r2SCAN ΔSCF on HSE06 geometries predicts that an Al atom (bonded to 5 O at 1.76 to 2.04 Å; 3.2 Å from the defect's centre; 3.8 Å into the amorphous Al2O3 from the interface) at an O vacancy (charge +2; 1.9 Å into the amorphous Al2O3 from the interface) in a stack of amorphous Al2O3 on β-Ga2O3(-201) (remark: atoms' shifts narrowly missed their lab check; one small model of the interface; the glass has partly ordered; the frozen core made Al's shifts 12% off in test molecules) has an Al 2p binding energy shift with respect to the same atom without the defect of 1.45 eV.
HISS predicts that C on O's site next to interstitial H in bixbyite In2O3 [Ia-3] (net spin 0 μB at charge +3 and 1 μB at charge +2, in a metastable form at charge +3) (remark: it has rearranged away from the named sites; one charge is never the lowest (negative U); such barriers missed their lab check, and real ones can be far lower) has a Marcus barrier height for electron trapping at the defect with charge +3 of 0.02 eV.
r2SCAN+rVV10 predicts that the band of the scissor of NH2 bonded to Hf (mixed with the scissor of NH2 bonded to Hf and Si; 2 modes per cell) at the reacting site after the step N-HfCl2(NH2)* + NH3 → N-HfCl(NH2)2* + HCl (earlier: HfCl4 binds at N-H and loses Cl as HCl, then NH3 replaces the grafted group's Cl with NH2, releasing HCl) on β-Si3N4(0001) with NH2 and NH coverages of 6.0 and 6.0 nm⁻² (slab model with a cell area of 1.5 nm²) (remark: such values missed their lab check in r2SCAN+rVV10; the product may have lower forms) has an ω_harm (lowest mode of the band) of 1535 cm^-1, a highest harmonic normal-mode frequency within the band of 1547 cm^-1, a harmonic vibrational frequency for an electric field normal to the surface of 1547 cm^-1 and a harmonic IR band position for light polarized parallel to the surface of 1537 cm^-1.
binary-encounter-Bethe (BEB) theory on G0W0 levels//ωB97X-D3(BJ) gives gaseous Nb(vinyl)F4 (name: tetrafluoro(vinyl)niobium) (remark: not checked against measurements) a maximum total ionisation cross section by electron impact of 13.5 Å² and an electron energy at which the ionization cross section peaks of 98 eV.